DFT results

compound, system, functional, remark, initial-state Ga 1s binding-energy shift (relative to its element's mean in the defect-free film) [eV], initial-state Ga 1s binding-energy shift (relative to the same atom without the defect) [eV]
low-density non-crystalline InGaZnO4 (mass density 4.75 g/cm³), "Ga atom (neighbours O at 1.86, 1.86 and 1.89 Å; H at 1.57 Å; nearest metal In at 2.97 Å; 1.57 Å from the defect) at an O vacancy holding one H (charge +1; as H on metal; the missing O was bonded to 2 In and 1 Ga; nearest metals Ga at 1.7 Å, In at 2.1 Å, Zn at 3.3 Å, In at 3.4 Å and In at 3.6 Å)", r2SCAN meta-GGA, "not checked against measurements; a learned potential made the glass; includes a lasting rearrangement of the glass; without the cell's charged background, about 0.2 eV higher per unit of positive charge; with the core hole its sign may differ", 0.01, 0.25